Simulation summary

We ran r²SCAN+rVV10 on AlMe3 adsorbed on α-cristobalite SiO2(101) with 4.9 NH2 per nm² (coverage 0.61 per nm², intact) (remark: the surface is metastable, as it has a lower form) and found that its net Bader charge on the adsorbate is -0.01 e and its vacuum level shift on adsorption is 0.98 eV.

We ran r2SCAN meta-GGA on a Ga atom (bonded to 4 O; 1.90 Å from the defect) at an O vacancy (charge +2; the missing O was bonded to 1 In and 2 Ga; nearest metals Ga at 1.9 Å, Ga at 2.0 Å, In at 2.6 Å, In at 3.0 Å and Zn at 3.5 Å) in a-InGaZnO4 at a low density of 5.24 g/cm³ (remark: such values missed their lab check; a learned potential made the glass) and found that its quadrupole coupling C_Q of ⁷¹Ga is 24.6 MHz and its field-gradient asymmetry η is 0.65.

We ran HSE06 hybrid DFT on a H(i) center in rhombohedral TiBaO3 (R3m) (remark: a lower state may be missing; a further charge may be stable; not checked against measurements) and found that its highest stable charge is 1 e and its lowest stable charge is 0.00 e.

When the reaction F(g) → F(surface) on initially bare Si0.5Ge0.5(100), with buckled dimers (p(2×2)), after adsorbing 4.9 F per nm² (1.23 nm² cell) is calculated with HSE06//r²SCAN+rVV10 (remark: r2SCAN+rVV10 missed its lab check on metals; a rebuilt layer, which a real surface needn't reach; one random arrangement of the alloy), the mean reaction energy (from zero up to this coverage) is -5.14 eV.

When a full inhibitor layer of 1,2-ethanedithiol (bound by ethanedithiol → C2H5S2* + ½ H2) on bare (111) face of copper (1.48 nm² cell, 6.1 molecules per nm²) is calculated with r²SCAN+rVV10, the work function is 4.55 eV.

When the gas-phase dissociative ionization e⁻ + Rh(thd)(CO) → Rh(CO) + thd⁺ (rearranged) + 2 e⁻ (thd: 2,2,6,6-tetramethyl-3,5-heptanedionato) is calculated with r²SCAN-D4//ωB97X-D3(BJ) (remark: not checked against measurements), the thermochemical threshold energy at 0 K is 9.85 eV.

When the gas-phase dissociative electron attachment e⁻ + HfMeCl3 → HfMeCl2 + Cl⁻ is calculated with CCSD(T)//ωB97X-D3(BJ) (remark: not checked against measurements), the thermochemical threshold energy at 0 K is 1.88 eV.

When an Al atom (in C2H7AlN; bonded to N and C, and to 3 N of the surface) of the adsorbed product of the step N-AlEt2* + NH3 → N-AlEt(NH2)* + C2H6 (earlier: AlEt3 monomer binds at N-H and loses Et as C2H6) on β-Si3N4(0001) with 6.0 NH2 and 6.0 NH per nm² (coverage 0.67 per nm²) is calculated with PBEsol ΔSCF on r²SCAN+rVV10 geometries (remark: not checked against measurements; the product may have lower forms), the core-level Al 2p3/2 binding-energy shift (relative to Al bonded to 3 C in gaseous AlEt3) is -2.06 eV.

When the ligand transfer F* + AlCl3 → Cl* + AlFCl2, which hands Cl to a top Al atom (originally bonded to 3 O and 3 F) on fluorinated α-Al2O3(0001), with 15.3 F per nm² (1.37 nm² cell) is calculated with ωB97M-V//r²SCAN+rVV10 (remark: r2SCAN+rVV10 missed its lab check on barriers; a surface atom is also pulled from its site; the product has a lower form), the overall barrier (largest rise from any state to a later one, desorption included) is 2.96 eV.

We ran r²SCAN on r²SCAN+rVV10 geometries on a freestanding HfO2 membrane with (-111) faces and 5 cation layers, derived from the monoclinic P21/c polymorph (with 6 H2O taken up on each face per 44 Å² cell) (remark: the same calculation in r2SCAN+rVV10 missed its lab check) and found that its surface energy (mean of both faces, relative to the crystal and free H2O at 0 K) is -0.89 J/m2 and its energy change from the bare film (per H2O taken up, negative if favorable) is -0.977 eV.

We ran r²SCAN+rVV10 on polar orthorhombic (Pca21) HfO2 with Y on 6.25% of the cation sites and Nb on 6.25% of the cation sites (stress-free, one quasi-random Hf28Y2Nb2O64 cell, uniform polarization reversal through the tetragonal structure) and found that its volume per cation site (at the transition state) is 33.53 Å³ and its computed band gap (at the transition state) is 3.72 eV.

We ran rev-vdW-DF2 on an adlayer of SiCl on Ni-terminated δ-Ni2Si(100) (axes b < a < c) (1.05 nm² cell) (remark: not checked against measurements; the surface itself rearranges; at best metastable in rev-vdW-DF2) and found that its mean formation energy per adsorbate (12.4 per nm², against SiH4(g), HCl(g) and H2(g)) is -1.06 eV.

When the reaction MoO2Cl2 → MoO2Cl* + Cl* on clean C54-TiSi2(001) (1.57 nm² cell) is calculated with optB88-vdW//r²SCAN+rVV10 (remark: not checked against measurements; other bonds change too; the slab has a lower form), the reaction energy (from the separated reactants to the adsorbed products) is -5.20 eV.

When a Br(C) center in diamond (C) (charge +1, no free-carrier scattering, 1e20 defects/cm³) is calculated with HSE06 (partly with r²SCAN force constants) + T-matrix and Boltzmann transport (remark: the same calculation in r2SCAN missed its lab check on dopants that give free carriers; from a small supercell, whose images affect the defect strongly; the force constants are rough), the mean phonon-defect scattering rate from the mass change alone (4 THz) is 1.8 ns⁻¹, the mean phonon-defect scattering rate from the mass change alone (6 THz) is 17 ns⁻¹, the mean phonon-defect scattering rate from the mass change alone (8 THz) is 190 ns⁻¹, the mean phonon-defect scattering rate from the mass change alone (12 THz) is 210 ns⁻¹, the mean phonon-defect scattering rate from the mass change alone (16 THz) is 73 ns⁻¹ and the mean phonon-defect scattering rate from the mass change alone (24 THz) is 75 ns⁻¹.

When an isolated [111] nanowire with a diameter of 0.45 nm, made of Al (Fm-3m) (7 atoms per repeat) is calculated with RPBE on rescaled r²SCAN geometries (remark: this method missed its lab check on elements' work functions; may not be converged in k-points), the work function is 4.35 eV.

We ran HSE06 hybrid DFT on F on O's site next to W on Hf's site in HfZrO4 (Pc) (an ordered alloy, in its lowest form at each charge) (remark: the supercell may bias an open shell's anisotropy; not checked against measurements) and found that its lowest principal value of the elastic dipole (positive if it expands the crystal) (charge 0) is 2.7 eV, its middle principal value of the elastic dipole (positive if it expands the crystal) (charge 0) is 4.8 eV and its highest principal value of the elastic dipole (positive if it expands the crystal) (charge 0) is 6.9 eV.